DFT results

Task: estimate the vdW-DF3-opt1 result for BeCsAs (space group P4/nmm).
Answer: formation energy -0.40 eV per atom